compound	space group	theory	result
Sr2MnTe2F2	P-4m2	r2SCAN	m*<sub>DOS</sub> (electrons) 2.5 m0; CB effective density of states at 300 K 1e+20 cm⁻³; energy separation to the next conduction band of the same spin 0.00 eV; m<sub>h</sub> 0.95 m0; hole density-of-states effective mass 1.9 m0; effective density of states for holes at T = 300 K 6.6e+19 cm⁻³
C<sub>15</sub>H<sub>18</sub>FeLiN	P-1	r2SCAN+rVV10	average volume per atom 8.2 A^3/atom
ScCo2Al	Fm-3m	r2SCAN	density of electronic states at ε<sub>F</sub> 0.31 per eV per atom
bismuthyl nitrate (BiO(NO<sub>3</sub>))	Pcca	r2SCAN+rVV10	EFG V<sub>zz</sub> (Bi) 13.6 ×10²¹ V/m²; electric field gradient asymmetry η at the bismuth nucleus 0.20; modulus of the bismuth nuclear quadrupole coupling e²Qq/h 139 MHz; Bi NQR frequency ν<sub>NQR</sub> (highest line) 23.1 MHz; EFG V<sub>zz</sub> (N) 1.28 ×10²¹ V/m²; electric field gradient asymmetry η at the nitrogen nucleus 0.52
Cs<sub>3</sub>NpPu<sub>2</sub>Se<sub>6</sub>	C2/m	r2SCAN+rVV10	minimum Pu–Se interatomic distance 2.94 angstrom; minimum Np–Se interatomic distance 2.96 angstrom; minimum Cs–Se interatomic distance 3.58 angstrom
C<sub>9</sub>H<sub>5</sub>ClFNO<sub>2</sub>S	P2<sub>1</sub>/c	r2SCAN+rVV10	average volume per atom 11.1 A^3/atom
Co<sub>4</sub>In<sub>9</sub>Y<sub>11</sub>	Cmmm	r2SCAN	formation energy from the elements -0.50 eV/atom
dolomite-type B<sub>2</sub>O<sub>6</sub>SnSr	R-3	GW (G₀W₀@r2SCAN)	calculated direct gap E<sub>g</sub>^dir 7.45 eV; quasiparticle renormalization factor Z at the VBM 0.79; quasiparticle renormalization factor Z at the CBM 0.85; calculated band gap in the presence of spin-orbit coupling 6.93 eV; calculated direct band gap with SOC 7.45 eV
AlGa<sub>2</sub>RhSc<sub>4</sub>	R-3m	r2SCAN	Im ε<sub>inter</sub> at ħω = 0.5 eV 41; Im ε<sub>inter</sub> at ħω = 0.75 eV 37; Im ε<sub>inter</sub> at ħω = 1 eV 32; Im ε<sub>inter</sub> at ħω = 1.25 eV 24; Im ε<sub>inter</sub> at ħω = 1.5 eV 22; Im ε<sub>inter</sub> at ħω = 2 eV 18
CuAu4Zn2Ge	R-3m	r2SCAN	Re ε<sub>r</sub> at 633 nm wavelength -19; imaginary part of the relative permittivity at 633 nm 24
BiSbTe<sub>4</sub>Tl<sub>2</sub>	P2/m	r2SCAN+rVV10	valence-band hole effective mass at an angle of 6° to a 0.11 m0; hole effective mass along the b axis 0.12 m0; hole eff. mass (6° from ab-plane normal) 0.19 m0
Hf<sub>2</sub>Pd<sub>3</sub>Zn	P4mm	r2SCAN	plasma energy 3.54 eV; v<sub>F</sub>,rms 4.63 ×10⁵ m/s; interconnect figure of merit ρλ 19.6 ×10⁻¹⁶ Ω m²; minimum plasma frequency 2.61 eV; max. plasma freq. 3.92 eV; best-axis ρλ 15.9 ×10⁻¹⁶ Ω m²
Ba<sub>2</sub>Ir<sub>2</sub>NSn<sub>2</sub>	C2/m	r2SCAN	number of 5p electrons per tin atom in filled states 3.0; occupied Sn 5p band center relative to the Fermi level -2.67 eV; number of 2p electrons per nitrogen atom in filled states 4.1; occupied N 2p band center relative to the Fermi level -5.57 eV
BrMnO<sub>2</sub>Ra	Cmcm	r2SCAN+U shifted to the HSE06 gap	static index of refraction (electronic only) 1.83; electronic contribution to the dielectric constant 3.34; RI at 589 nm 1.86; optical birefringence (λ → ∞) 0.158; birefringence at 589 nm 0.176; Abbe number 33
CoCuGa<sub>2</sub>Ir<sub>2</sub>Ti<sub>2</sub>	P-4m2	r2SCAN	minimum Ti–Co interatomic distance 2.60 angstrom; minimum Ti–Ir interatomic distance 2.60 angstrom; minimum Co–Ga interatomic distance 2.61 angstrom; minimum Ir–Ga interatomic distance 2.61 angstrom; minimum Cu–Ga interatomic distance 2.62 angstrom
Cd4Al6O12S	I-43m	r2SCAN	EFG V<sub>zz</sub> (O) -4.29 ×10²¹ V/m²; electric field gradient asymmetry η at the oxygen nucleus 0.40; modulus of the oxygen nuclear quadrupole coupling e²Qq/h 2.65 MHz; O NQR frequency ν<sub>NQR</sub> (highest line) 0.774 MHz; EFG V<sub>zz</sub> (S) 0.00 ×10²¹ V/m²